[r2SCAN+rVV10] MgSiO₃ glass, reaction Si-O + HF → Si-F + H-O of one molecule with one Si-O bond, at one 1.62 Å bond picked as typical, with the attacked Si bonded to 4 O, and the leaving O to 1 Si and 2 Mg at angles of 98° and 130° to the bond, in the product (remark: a learned potential made the glass; other bonds change too): distance from the attacked Si to the leaving O = 3.27 Å, distance from the attacked Si to the molecule's F = 1.62 Å, distance from the molecule's F to the transferred H = 3.38 Å, distance from the leaving O to the transferred H = 0.97 Å
[r2SCAN+rVV10] P-doped silica glass (PSG, atomic P/Si = 1/8, Si₃₂P₄O₇₄ supercell), reaction Si-O + HCl → Si-Cl + H-O of one molecule with one Si-O bond, post-reaction structure for one scissile bond (1.63 Å, chosen for a low TS), attacked Si center bound to 4 O, leaving-group O to 2 Si at 137° to the scissile bond (remark: the glass is a bond-switching model): distance from the attacked Si to the leaving O = 3.22 Å, distance from the attacked Si to the molecule's Cl = 2.04 Å, distance from the molecule's Cl to the transferred H = 3.02 Å, distance from the leaving O to the transferred H = 0.98 Å
[r2SCAN+rVV10] Al₂SiO₅ glass, reaction Si-O + H2O → Si-OH + H-O of one molecule with one Si-O bond, at one 1.61 Å bond picked for a low product, with the attacked Si bonded to 4 O, and the leaving O to 1 Si and 1 Al at an angle of 113° to the bond, in the product (remark: a learned potential made the glass; other bonds change too): distance from the attacked Si to the leaving O = 3.08 Å, distance from the attacked Si to the molecule's O = 1.60 Å, distance from the molecule's O to the transferred H = 3.19 Å, distance from the leaving O to the transferred H = 0.96 Å
[r2SCAN+rVV10] porous organosilicate glass (SiCOH) with two methyl groups to three Si (modelled as Si27C18O45H54), reaction Si-O + HF → Si-F + H-O of one molecule with one Si-O bond, at one 1.62 Å bond picked as typical, with the attacked Si bonded to 3 O and 1 C, and the leaving O to 2 Si at an angle of 139° to the bond, with the molecule beside it, before it reacts (remark: the glass is a bond-switching model): distance from the attacked Si to the leaving O = 1.62 Å, distance from the attacked Si to the molecule's F = 3.66 Å, distance from the molecule's F to the transferred H = 0.95 Å, distance from the leaving O to the transferred H = 2.75 Å
[r2SCAN+rVV10] amorphous SiO₂ containing one OH for every six silicon atoms (simulated as Si₃₆O₇₅H₆), reaction Si-O + H2 → Si-H + H-O of one molecule with one Si-O bond, post-reaction structure for a 1.61 Å scissile bond chosen as representative, where the attacked silicon had 4 O ligands and the leaving oxygen bound 2 Si at 134° to the bond (remark: the glass is a bond-switching model): distance from the attacked Si to the leaving O = 3.30 Å, distance from the attacked Si to the molecule's attacking H = 1.45 Å, distance from the molecule's attacking H to the transferred H = 2.16 Å, distance from the leaving O to the transferred H = 0.97 Å
[r2SCAN+rVV10] low-k organosilicate glass (SiCOH) with a 1:1 CH3:Si ratio (Si₂₂C₂₂O₃₃H₆₆ supercell), reaction Si-O + HCl → Si-Cl + H-O of one molecule with one Si-O bond, at one 1.65 Å bond picked for a low product, with the attacked Si bonded to 3 O and 1 C, and the leaving O to 2 Si at an angle of 128° to the bond, in the product (remark: the glass is a bond-switching model): distance from the attacked Si to the leaving O = 3.81 Å, distance from the attacked Si to the molecule's Cl = 2.08 Å, distance from the molecule's Cl to the transferred H = 2.46 Å, distance from the leaving O to the transferred H = 0.97 Å
[r2SCAN+rVV10] borophosphosilicate glass with three B and two P to 14 Si (modelled as Si28B6P4O75), reaction Si-O + H2O → Si-OH + H-O of one molecule with one Si-O bond, at one 1.62 Å bond picked as typical, with the attacked Si bonded to 4 O, and the leaving O to 2 Si at an angle of 143° to the bond, in the product (remark: the glass is a bond-switching model): distance from the attacked Si to the leaving O = 3.49 Å, distance from the attacked Si to the molecule's O = 1.63 Å, distance from the molecule's O to the transferred H = 2.36 Å, distance from the leaving O to the transferred H = 0.96 Å
[r2SCAN+rVV10] HfSiO₄ glass, reaction Si-O + H2 → Si-H + H-O of one molecule with one Si-O bond, at one 1.62 Å bond picked for a low transition state, with the attacked Si bonded to 4 O, and the leaving O to 1 Si and 2 Hf at angles of 98° and 155° to the bond, with the molecule beside it, before it reacts (remark: a learned potential made the glass): distance from the attacked Si to the leaving O = 1.63 Å, distance from the attacked Si to the molecule's attacking H = 2.60 Å, distance from the molecule's attacking H to the transferred H = 0.75 Å, distance from the leaving O to the transferred H = 2.29 Å